Relaxed structures from a DFT study of interstitial Cu at the Cd core of the Frank partial of interstitial type in CdTe (F-43m)

They can include metastable forms and reference structures, such as a clean host or a free molecule. Learned potentials proposed many of the starting structures, and made any amorphous part.

The defect in the dipole's cell (Cd312CuTe312, charge +1), relaxed in r2SCAN:
625
Lattice="24.1519 -24.6526 0.0031 23.9229 24.6526 -0.1369 0 0 18.5481" pbc="T T T"
Cd 36.147 -8.024 -0.067
Te 36.109 -5.141 -0.077
Te 28.102 -4.261 -0.053
Cd 30.841 -3.453 -0.072
Te 30.813 -0.554 -0.072
Cd 25.322 0.467 -0.055
Te 25.313 3.319 -0.075
Te 33.565 3.357 -0.103
Te 41.434 5.082 -0.08
Cd 35.809 5.209 -0.059
Te 19.868 7.141 -0.067
Te 28.064 7.097 -0.098
Cd 22.59 8.017 -0.081
Te 35.948 8.021 -0.098
Cd 38.509 9.325 -0.118
Te 22.678 10.869 -0.088
Te 30.778 10.981 -0.11
Te 14.653 11.622 -0.061
Cd 25.369 11.803 -0.099
Cd 17.432 12.165 -0.083
Cd 33.317 12.312 -0.108
Te 25.417 14.647 -0.104
Cd 28.075 15.648 -0.11
Te 28.072 18.484 -0.115
Cd 25.445 -22.232 0.02
Te 25.281 -19.409 0.003
Cd 20.126 -18.503 0.022
Cd 27.921 -18.438 -0.008
Te 20.03 -15.699 0.01
Te 27.93 -15.62 -0.012
Cd 30.621 -14.773 -0.015
Cd 22.663 -14.649 -0.007
Te 14.69 -12.496 0.031
Te 30.635 -11.955 -0.027
Te 22.651 -11.82 -0.01
Cd 33.406 -11.374 -0.035
Cd 17.262 -11.243 0.008
Cd 25.319 -10.847 -0.023
Te 9.52 -9.496 0.024
Te 33.365 -8.518 -0.048
Te 17.366 -8.4 0.006
Cd 12.059 -8.16 0.046
Te 25.349 -8.008 -0.032
Cd 19.943 -7.159 -0.015
Cd 28.051 -7.114 -0.043
Cd 6.763 -5.095 0.034
Te 19.967 -4.299 -0.019
Cd 22.64 -3.304 -0.035
Te 6.705 -2.276 0.02
Cd 4.039 -1.392 0.017
Te 22.608 -0.447 -0.047
Cd 17.049 0.313 -0.032
Te 3.926 1.428 -0.013
Cd 41.762 2.299 -0.017
Te 17.017 3.326 0.015
Cd 19.743 4.257 -0.044
Te 11.861 8.556 0.026
Cd 14.703 8.754 -0.037
Te 12.227 -5.333 0.068
Cd 11.823 5.798 0.301
Cd 37.832 2.009 0.799
Cd 40.664 -1.364 1.934
Te 8.078 1.56 2.025
Te 43.232 -2.368 2.127
Cd 13.664 -1.027 2.1
Te 35.055 -0.837 2.059
Te 37.465 -9.083 2.24
Te 40.285 -5.862 2.175
Cd 43.025 -5.179 2.189
Te 16.01 -4.68 2.248
Cd 34.922 -3.824 2.163
Cd 8.057 -1.238 2.246
Te 40.265 1.377 2.166
Cd 5.377 2.396 2.202
Cd 45.513 2.391 2.244
Te 29.428 3.315 2.225
Te 12.863 4.11 2.24
Cd 23.901 4.234 2.247
Cd 32.114 4.302 2.214
Te 37.382 4.43 2.154
Cd 39.909 5.775 2.181
Te 23.967 7.085 2.234
Te 32.11 7.198 2.214
Cd 26.671 8.026 2.215
Te 26.734 10.875 2.214
Te 34.697 11.534 2.232
Cd 21.383 11.862 2.239
Cd 29.396 11.911 2.194
Te 21.421 14.701 2.234
Te 29.459 14.762 2.199
Cd 24.111 15.607 2.222
Cd 16.125 15.972 2.21
Cd 32.048 15.966 2.199
Te 24.109 18.441 2.221
Cd 26.763 19.421 2.212
Cd 24.128 23.225 2.236
Te 24.213 -23.257 2.334
Te 29.201 -19.444 2.295
Cd 24.021 -18.419 2.33
Te 16.007 -16.068 2.332
Te 31.93 -15.749 2.294
Te 23.975 -15.595 2.317
Cd 18.612 -14.904 2.324
Cd 26.633 -14.627 2.302
Te 34.697 -12.354 2.313
Te 18.661 -12.072 2.32
Te 26.65 -11.798 2.298
Cd 21.273 -10.926 2.306
Cd 29.35 -10.925 2.288
Te 21.32 -8.079 2.299
Te 29.387 -8.086 2.276
Cd 15.951 -7.537 2.296
Cd 32.14 -7.364 2.263
Cd 23.989 -7.08 2.29
Te 8.226 -5.857 2.322
Te 32.162 -4.482 2.253
Te 24.034 -4.23 2.276
Cd 18.563 -3.396 2.302
Cd 26.737 -3.314 2.27
Te 18.499 -0.51 2.292
Te 26.741 -0.459 2.254
Cd 21.197 0.477 2.266
Cd 29.452 0.459 2.257
Te 21.165 3.339 2.27
Cd 15.651 4.586 2.26
Cd 7.696 6.096 2.292
Te 15.849 7.503 2.272
Cd 18.601 8.219 2.257
Cd 34.569 8.693 2.272
Te 18.653 11.079 2.25
Cd 13.355 12.703 2.255
Te 21.394 -19.448 2.355
Cd 13.299 -11.749 2.366
Te 13.435 -8.912 2.382
Cd 10.8 -4.595 2.379
Te 2.842 -2.396 2.362
Cd 10.544 9.472 2.379
Te 10.87 -1.757 2.473
Cd 36.908 -1.524 4.176
Te 39.536 -2.148 4.424
Cd 36.194 -7.946 4.537
Te 36.186 -5.037 4.491
Cd 39.042 -4.912 4.53
Te 30.881 -0.533 4.544
Cd 33.594 0.358 4.499
Te 4.018 1.445 4.511
Te 44.159 1.4 4.507
Cd 41.507 2.347 4.507
Te 33.493 3.308 4.534
Cd 35.861 4.898 4.531
Te 41.323 5.119 4.534
Cd 11.786 5.471 4.45
Te 28.045 7.105 4.537
Te 36.016 7.787 4.519
Cd 30.701 8.16 4.508
Cd 38.499 9.255 4.527
Te 30.76 11.023 4.519
Cd 25.388 11.799 4.54
Cd 33.295 12.357 4.535
Te 25.439 14.644 4.533
Cd 28.101 15.645 4.525
Cd 20.122 15.705 4.546
Te 20.118 18.531 4.543
Te 28.115 18.486 4.514
Cd 22.801 19.428 4.532
Te 22.798 22.262 4.528
Cd 25.53 -22.231 4.593
Te 25.31 -19.408 4.638
Cd 27.947 -18.429 4.616
Te 20.004 -15.713 4.645
Te 27.94 -15.609 4.613
Cd 22.637 -14.652 4.63
Cd 30.625 -14.745 4.592
Te 30.654 -11.923 4.604
Te 22.643 -11.821 4.626
Cd 33.413 -11.28 4.624
Cd 17.26 -11.24 4.631
Cd 25.313 -10.845 4.616
Te 17.35 -8.393 4.611
Te 33.404 -8.428 4.595
Te 25.357 -8.005 4.607
Cd 19.939 -7.179 4.618
Cd 28.06 -7.104 4.598
Cd 6.806 -5.074 4.624
Te 19.979 -4.318 4.599
Te 28.12 -4.251 4.585
Cd 14.693 -3.929 4.638
Cd 30.855 -3.42 4.579
Cd 22.649 -3.307 4.593
Te 6.84 -2.243 4.593
Cd 4.16 -1.373 4.645
Cd 44.306 -1.409 4.551
Te 22.617 -0.451 4.573
Cd 17.101 0.413 4.618
Cd 25.328 0.466 4.566
Cd 8.974 2.365 4.554
Te 25.308 3.318 4.563
Te 16.976 3.368 4.578
Cd 28.022 4.25 4.55
Cd 19.731 4.259 4.583
Te 8.978 5.17 4.613
Te 19.877 7.142 4.576
Cd 22.605 8.012 4.562
Te 11.85 8.317 4.629
Cd 14.657 8.733 4.574
Te 22.694 10.866 4.552
Te 14.614 11.599 4.581
Cd 17.392 12.164 4.566
Te 17.377 15.002 4.569
Cd 20.047 -18.523 4.655
Te 14.71 -12.556 4.662
Te 9.507 -9.463 4.668
Cd 12.035 -8.106 4.695
Te 14.584 -1.072 4.686
Te 12.14 -5.274 4.766
Te 11.718 1.767 4.95
Cd 11.553 -1.093 5.098
Te 35.356 -0.922 6.376
Cd 34.983 -3.802 6.815
Te 7.683 1.401 6.821
Te 40.249 1.35 6.828
Cd 45.523 2.377 6.775
Te 32.094 7.269 6.823
Cd 34.598 8.672 6.8
Te 34.707 11.518 6.826
Te 29.458 14.754 6.847
Cd 24.113 15.606 6.846
Te 24.122 18.442 6.833
Cd 26.78 19.426 6.825
Cd 24.131 23.247 6.809
Te 24.249 -23.233 6.906
Te 29.215 -19.391 6.943
Cd 23.999 -18.424 6.942
Te 31.919 -15.7 6.921
Te 23.975 -15.599 6.941
Cd 26.637 -14.635 6.933
Te 34.703 -12.387 6.915
Te 26.653 -11.803 6.929
Cd 21.268 -10.926 6.945
Cd 29.353 -10.924 6.922
Te 37.432 -9.046 6.88
Te 21.317 -8.078 6.937
Te 29.398 -8.083 6.912
Cd 32.144 -7.318 6.915
Cd 23.987 -7.076 6.923
Te 40.223 -5.802 6.936
Cd 42.977 -5.158 6.871
Te 16.094 -4.749 6.937
Te 32.196 -4.442 6.889
Te 24.032 -4.226 6.913
Cd 18.608 -3.381 6.915
Cd 26.74 -3.309 6.906
Te 2.848 -2.386 6.932
Te 43.041 -2.341 6.89
Te 18.543 -0.503 6.912
Te 26.737 -0.455 6.877
Cd 21.227 0.483 6.891
Cd 29.457 0.453 6.867
Cd 5.083 2.454 6.906
Te 21.163 3.344 6.899
Te 29.431 3.319 6.859
Cd 23.902 4.233 6.887
Cd 32.093 4.393 6.851
Te 37.321 4.47 6.925
Cd 39.881 5.746 6.882
Cd 7.724 6.161 6.921
Te 23.98 7.083 6.879
Te 15.828 7.496 6.905
Cd 26.686 8.021 6.873
Cd 18.599 8.221 6.892
Cd 10.552 9.419 6.916
Te 26.741 10.87 6.86
Te 18.647 11.08 6.885
Cd 21.382 11.863 6.867
Cd 29.402 11.902 6.855
Cd 13.347 12.739 6.892
Te 21.421 14.704 6.858
Cd 16.088 16.025 6.895
Cd 32.035 15.978 6.852
Te 21.373 -19.459 6.96
Te 16.004 -16.086 6.99
Cd 18.597 -14.896 6.958
Te 18.651 -12.062 6.955
Cd 13.305 -11.769 6.969
Te 13.448 -8.935 6.984
Cd 15.98 -7.6 6.954
Te 8.172 -5.846 6.974
Cd 8.085 -1.411 6.976
Cd 15.914 4.544 6.968
Cd 10.699 -4.516 7.101
Cd 40.397 -1.429 7.067
Te 12.987 4.73 7.106
Te 10.759 -1.746 7.618
Te 12.025 2.147 7.657
Cd 37.688 1.857 7.897
Te 14.536 -0.906 8.824
Cd 9.229 2.529 8.821
Cd 33.523 0.462 9.05
Te 44.303 1.388 9.114
Cd 41.643 2.237 9.107
Te 22.875 22.252 9.137
Te 30.637 -11.944 9.242
Cd 33.405 -11.353 9.237
Cd 25.315 -10.849 9.246
Te 33.361 -8.497 9.218
Te 25.355 -8.009 9.238
Cd 36.135 -7.954 9.198
Cd 28.057 -7.106 9.229
Te 36.034 -5.075 9.193
Cd 38.854 -4.743 9.211
Te 28.127 -4.256 9.217
Cd 14.67 -3.749 9.165
Cd 30.861 -3.396 9.208
Cd 22.642 -3.304 9.231
Te 38.68 -1.931 9.209
Cd 44.402 -1.423 9.176
Te 30.815 -0.517 9.192
Te 22.611 -0.447 9.217
Cd 17.053 0.316 9.24
Cd 25.326 0.467 9.196
Te 3.923 1.433 9.244
Te 25.321 3.319 9.203
Te 33.487 3.549 9.17
Cd 28.048 4.237 9.201
Cd 19.749 4.257 9.229
Te 41.355 5.036 9.171
Cd 35.752 5.231 9.187
Te 9.061 5.269 9.23
Te 19.877 7.141 9.207
Te 28.073 7.095 9.187
Cd 22.602 8.013 9.194
Te 35.986 8.032 9.179
Cd 30.747 8.13 9.191
Cd 14.706 8.774 9.233
Cd 38.54 9.338 9.178
Te 22.688 10.865 9.184
Te 30.778 11.001 9.171
Te 14.648 11.645 9.202
Cd 25.381 11.796 9.176
Cd 17.424 12.198 9.207
Cd 33.325 12.312 9.159
Te 25.428 14.64 9.165
Te 17.395 15.033 9.21
Cd 28.086 15.638 9.163
Cd 20.145 15.714 9.178
Te 20.147 18.535 9.173
Te 28.082 18.475 9.152
Cd 22.834 19.42 9.154
Cd 25.442 -22.224 9.258
Te 25.286 -19.401 9.259
Cd 20.047 -18.53 9.276
Cd 27.925 -18.428 9.258
Te 20.008 -15.72 9.267
Te 27.932 -15.611 9.255
Cd 30.623 -14.762 9.256
Cd 22.641 -14.662 9.259
Te 14.699 -12.489 9.31
Te 22.647 -11.829 9.256
Cd 17.271 -11.239 9.284
Te 9.524 -9.496 9.288
Te 17.369 -8.398 9.278
Cd 12.061 -8.158 9.308
Cd 19.946 -7.158 9.255
Te 12.231 -5.332 9.335
Cd 6.77 -5.096 9.304
Te 19.969 -4.299 9.251
Te 6.71 -2.278 9.288
Cd 4.05 -1.386 9.278
Te 17.022 3.329 9.289
Te 11.867 8.563 9.297
Cd 36.172 -0.026 9.412
Cd 11.831 5.806 9.577
Cd 37.841 1.948 10.723
Te 8.074 1.561 11.292
Te 43.009 -2.33 11.448
Cd 40.345 -1.428 11.416
Cd 13.671 -1.024 11.372
Cd 45.516 2.404 11.439
Te 37.437 -9.06 11.508
Te 29.385 -8.09 11.549
Cd 32.137 -7.347 11.531
Te 40.207 -5.739 11.51
Cd 42.979 -5.146 11.48
Te 16.008 -4.671 11.52
Te 32.191 -4.472 11.518
Te 24.027 -4.235 11.543
Cd 26.732 -3.322 11.526
Cd 8.066 -1.236 11.51
Te 26.704 -0.467 11.522
Cd 29.41 0.448 11.495
Cd 21.203 0.476 11.534
Te 40.446 1.379 11.515
Cd 5.372 2.398 11.463
Te 21.171 3.337 11.544
Te 29.454 3.313 11.527
Te 12.864 4.111 11.513
Cd 23.908 4.228 11.523
Cd 32.139 4.369 11.508
Cd 15.652 4.589 11.532
Cd 39.925 5.75 11.49
Te 23.976 7.08 11.511
Te 32.121 7.253 11.537
Te 15.849 7.508 11.539
Cd 26.681 8.02 11.499
Cd 18.601 8.218 11.526
Cd 34.603 8.703 11.542
Te 26.743 10.871 11.491
Te 18.656 11.078 11.517
Te 34.698 11.554 11.504
Cd 21.387 11.861 11.505
Cd 29.404 11.907 11.486
Cd 13.355 12.727 11.519
Te 21.427 14.698 11.492
Te 29.467 14.759 11.476
Cd 24.117 15.601 11.487
Cd 32.056 15.963 11.468
Cd 16.079 16.083 11.509
Te 24.121 18.435 11.473
Cd 26.772 19.419 11.473
Cd 24.135 23.229 11.462
Te 24.216 -23.254 11.568
Te 21.39 -19.439 11.587
Te 29.201 -19.442 11.56
Cd 24.019 -18.416 11.581
Te 16.03 -16.081 11.62
Te 31.931 -15.749 11.561
Te 23.972 -15.593 11.58
Cd 18.623 -14.907 11.594
Cd 26.63 -14.628 11.569
Te 34.698 -12.353 11.577
Te 18.671 -12.073 11.592
Te 26.647 -11.799 11.566
Cd 13.291 -11.729 11.634
Cd 21.28 -10.927 11.574
Cd 29.349 -10.926 11.559
Te 21.319 -8.081 11.569
Cd 15.95 -7.528 11.564
Cd 23.986 -7.084 11.555
Te 8.233 -5.859 11.591
Cd 10.807 -4.595 11.648
Cd 34.999 -3.885 11.615
Cd 18.564 -3.392 11.571
Te 2.846 -2.397 11.614
Te 18.503 -0.507 11.564
Te 37.277 4.586 11.601
Cd 7.697 6.096 11.562
Cd 10.545 9.475 11.648
Te 13.432 -8.892 11.651
Te 10.877 -1.757 11.74
Te 35.295 -1.014 12.059
Cd 44.357 -1.42 13.741
Cd 33.327 0.297 13.669
Cd 11.78 5.467 13.724
Cd 25.523 -22.234 13.838
Cd 30.809 -3.535 13.83
Te 30.703 -0.653 13.831
Te 22.611 -0.45 13.85
Cd 25.321 0.465 13.844
Te 4.016 1.445 13.771
Te 44.318 1.392 13.772
Cd 8.96 2.362 13.826
Cd 41.702 2.361 13.827
Te 33.515 3.148 13.795
Te 25.313 3.317 13.846
Te 16.974 3.367 13.85
Cd 28.03 4.243 13.827
Te 41.405 5.125 13.796
Te 19.875 7.136 13.843
Te 28.051 7.1 13.826
Te 36.093 7.949 13.807
Cd 22.602 8.009 13.83
Cd 30.71 8.154 13.836
Cd 14.653 8.73 13.841
Cd 38.543 9.367 13.797
Te 22.696 10.861 13.819
Te 30.764 11.019 13.818
Te 14.609 11.596 13.842
Cd 25.389 11.798 13.81
Cd 17.385 12.167 13.824
Cd 33.294 12.365 13.81
Te 25.446 14.642 13.799
Te 17.379 15.006 13.803
Cd 28.106 15.646 13.797
Cd 20.128 15.696 13.803
Te 20.139 18.519 13.78
Te 28.123 18.486 13.778
Cd 22.822 19.416 13.785
Te 22.84 22.248 13.761
Te 25.299 -19.412 13.894
Cd 20.115 -18.496 13.915
Cd 27.939 -18.443 13.882
Te 20.025 -15.693 13.92
Te 27.927 -15.623 13.882
Cd 30.613 -14.771 13.862
Cd 22.657 -14.648 13.904
Te 14.732 -12.471 13.935
Te 30.633 -11.952 13.875
Te 22.641 -11.82 13.9
Cd 33.393 -11.326 13.892
Cd 17.293 -11.203 13.902
Cd 25.311 -10.859 13.887
Te 9.506 -9.454 13.945
Te 33.368 -8.483 13.856
Te 17.355 -8.364 13.883
Te 25.332 -8.022 13.879
Cd 36.164 -8.027 13.854
Cd 19.947 -7.166 13.888
Cd 28.034 -7.144 13.867
Te 36.129 -5.161 13.899
Cd 6.814 -5.076 13.893
Cd 38.916 -4.754 13.853
Te 19.978 -4.308 13.871
Te 28.066 -4.298 13.855
Cd 14.693 -3.923 13.913
Cd 22.649 -3.305 13.861
Te 6.852 -2.244 13.857
Te 39.074 -1.939 13.893
Cd 4.175 -1.372 13.892
Cd 17.103 0.412 13.891
Cd 36.411 2.775 13.934
Cd 19.729 4.253 13.853
Te 8.972 5.167 13.887
Cu 36.723 5.513 13.894
Te 11.845 8.313 13.9
Cd 12.034 -8.098 13.97
Te 12.139 -5.265 14.041
Te 14.582 -1.066 13.961
Cd 36.98 -0.009 14.166
Te 11.703 1.762 14.22
Cd 11.546 -1.099 14.369
Cd 24.176 23.246 16.035
Te 40.273 -5.809 16.115
Cd 43.032 -5.186 16.124
Te 43.208 -2.376 16.124
Te 7.669 1.4 16.094
Cd 45.596 2.395 16.069
Te 29.457 3.303 16.135
Cd 32.168 4.267 16.107
Cd 40.053 5.827 16.148
Te 32.138 7.17 16.106
Cd 26.671 8.027 16.142
Cd 34.593 8.679 16.068
Te 26.734 10.876 16.137
Te 18.647 11.067 16.136
Te 34.697 11.532 16.108
Cd 21.38 11.853 16.131
Cd 29.394 11.913 16.138
Te 21.428 14.693 16.114
Te 29.453 14.763 16.128
Cd 24.119 15.599 16.111
Cd 16.105 16.019 16.128
Cd 32.036 15.979 16.133
Te 24.136 18.434 16.092
Cd 26.791 19.425 16.09
Te 24.307 -23.236 16.187
Te 21.4 -19.45 16.236
Te 29.199 -19.401 16.217
Cd 24.026 -18.427 16.218
Te 31.91 -15.713 16.195
Te 23.978 -15.604 16.22
Cd 18.639 -14.865 16.243
Cd 26.64 -14.65 16.21
Te 34.7 -12.403 16.188
Te 18.666 -12.037 16.231
Cd 13.292 -11.756 16.246
Te 26.636 -11.821 16.207
Cd 29.336 -10.964 16.199
Cd 21.282 -10.914 16.223
Te 37.456 -9.095 16.17
Te 21.314 -8.069 16.213
Te 29.357 -8.127 16.188
Cd 15.978 -7.595 16.232
Cd 32.108 -7.417 16.183
Cd 23.984 -7.076 16.2
Te 16.093 -4.744 16.213
Te 32.115 -4.549 16.166
Te 24.017 -4.228 16.19
Cd 34.895 -3.939 16.178
Cd 18.608 -3.38 16.192
Cd 26.723 -3.32 16.177
Te 2.889 -2.389 16.19
Cd 40.626 -1.393 16.15
Te 34.821 -1.008 16.168
Te 18.541 -0.502 16.189
Te 26.71 -0.465 16.17
Cd 29.419 0.445 16.159
Cd 21.226 0.481 16.171
Te 40.533 1.404 16.17
Cd 5.062 2.443 16.18
Te 21.157 3.342 16.174
Cd 23.892 4.234 16.159
Cd 15.909 4.539 16.24
Te 37.412 4.689 16.17
Cd 7.71 6.148 16.195
Te 23.97 7.084 16.153
Te 15.821 7.489 16.175
Cd 18.593 8.21 16.158
Cd 10.544 9.404 16.191
Cd 13.352 12.697 16.173
Te 16.044 -16.021 16.261
Te 13.443 -8.921 16.264
Te 8.168 -5.844 16.253
Cd 8.077 -1.411 16.252
Cd 10.697 -4.517 16.38
Cd 37.769 1.852 16.388
Te 12.981 4.723 16.379
Te 10.753 -1.745 16.891
Te 12.014 2.141 16.926
Te 14.532 -0.91 18.101
Cd 9.218 2.524 18.094
Cd 36.79 -0.29 18.167
Cd 33.461 0.429 18.308
Cd 38.931 -4.9 18.43
Cd 14.669 -3.752 18.444
Te 39.008 -2.085 18.358
Cd 44.554 -1.405 18.391
Te 44.39 1.396 18.415
Cd 28.032 4.243 18.445
Cd 30.748 8.107 18.422
Te 17.418 14.995 18.435
Cd 20.165 15.687 18.444
Te 20.185 18.506 18.43
Cd 22.864 19.41 18.42
Te 22.997 22.237 18.395
Te 9.053 5.263 18.505
